* Y$_4$LaSi$_2$O$_{12}$ in C2/m: WC (remark: doubtful: it includes the strain energy of another functional's geometry) mixing energy relative to Y$_5$Si$_2$O$_{12}$ and La$_5$Si$_2$O$_{12}$ in the C2/m structure -5.057 meV per atom